First-principles data

With r2SCAN, we obtain for TiCoSi in P-62m a minimum Co–Si interatomic distance of 2.33 Å and a minimum Ti–Si interatomic distance of 2.56 Å. Calculations on Sr2Pd6AlAs in R-3m with r2SCAN yield a minimum Pd–As interatomic distance of 2.42 Å, a minimum Pd–Al interatomic distance of 2.46 Å and a minimum Sr–Pd interatomic distance of 3.21 Å. Calculations on ZnInAsTe in R3m with r²SCAN+rVV10 yield a minimum Zn–As interatomic distance of 2.42 Å, a minimum In–As interatomic distance of 2.62 Å and a minimum Zn–Te interatomic distance of 2.65 Å. Calculations on SrAu10Ge2 in Fmmm with r2SCAN yield a d_NN(Au–Au) of 2.76 Å, a minimum Au–Ge interatomic distance of 2.76 Å and a minimum Sr–Au interatomic distance of 3.17 Å.